Computed values

When the monoclinic polymorph of Hf$_{0.5}$Zr$_{0.5}$O$_{2}$ (space group P21/c) (zero pressure, one Hf$_{16}$Zr$_{16}$O$_{64}$ SQS) is calculated with r2SCAN+rVV10, the mean Born effective charge of Hf is 5.18 e, the mean Born effective charge of Zr is 5.26 e and the mean Born effective charge of O is -2.61 e.
When tetragonal (P42/nmc) Hf0.5Zr0.5O2 with S on 6.25% of the anion sites (zero pressure, one Hf$_{16}$Zr$_{16}$O$_{60}$S$_{4}$ SQS) is calculated with r2SCAN+rVV10 (remark: the tetragonal cell is distorted, and is tetragonal only on average), the mean Born effective charge of Hf is 5.27 e, the mean Born effective charge of Zr is 5.31 e, the mean Born effective charge of O is -2.69 e and the mean Born effective charge of S is -1.94 e.
When polar orthorhombic (Pca21) HfO2 ((011) film at +3% biaxial strain) is calculated with r2SCAN+rVV10, the mean Born effective charge of Hf is 5.20 e and the mean Born effective charge of O is -2.60 e.
When m-phase HfO$_{2}$ (P21/c), uncompensated V_O site fraction 1.56% (epitaxially matched to polar-phase (111) at -2% in-plane biaxial strain, oriented to minimize its own energy, Hf$_{32}$O$_{63}$ cell) is calculated with r2SCAN+rVV10 (remark: the monoclinic phase is strongly distorted), the mean Born effective charge of Hf is 5.13 e and the mean Born effective charge of O is -2.61 e.
We ran r2SCAN+rVV10 on O-deficient t-HfO$_{2}$ (P42/nmc) with 3.12% of O sites vacant and uncompensated (epitaxially matched to polar-phase (111) at -2% in-plane biaxial strain, oriented to minimize its own energy, Hf$_{32}$O$_{62}$ cell) (remark: the tetragonal cell is distorted, and is tetragonal only on average) and found that its mean Born effective charge of Hf is 5.02 e and its mean Born effective charge of O is -2.59 e.
We ran r2SCAN+rVV10 on m-phase Hf$_{0.5}$Zr$_{0.5}$O$_{2}$ (P21/c), uncompensated V_O site fraction 1.56% (epitaxial constraint: polar phase (111), biaxial strain -2%, orientation of lowest energy for this phase, 1 SQS, Hf$_{16}$Zr$_{16}$O$_{63}$) (remark: the monoclinic phase is strongly distorted) and found that its mean Born effective charge of Hf is 5.24 e, its mean Born effective charge of Zr is 5.15 e and its mean Born effective charge of O is -2.64 e.